- ScInN2 (space group I41/amd), (001) surface, 4.5 Å film: PET-OMat-S (machine-learned potential) surface energy 0.9 J/m²